formula, space group, system, theory, result
MgLuScIn, F-43m, on the lattice of MgLaScIn, r2SCAN, density of states within about 0.2 eV of the Fermi energy 0.783 states/eV per atom; ⟨v_F⟩ 3.492 10⁵ m/s; free-carrier plasma energy averaged over all directions 3.343 eV; ρ_0λ averaged over transport directions 17.89 10⁻¹⁶ Ω m²
Y2TeSe, R3m, -, BEEF-vdW, density of states within about 0.2 eV of the Fermi energy 0.217 states/eV per atom
La3Sb2Te, P-3m1, with the lattice vectors of Y3Sb2Te, r2SCAN+SOC, density of states within about 0.2 eV of the Fermi energy 0.310 states/eV per atom
BiCuO4, Cmmm, -, PBEsol, density of states within about 0.2 eV of the Fermi energy 0.387 states/eV per atom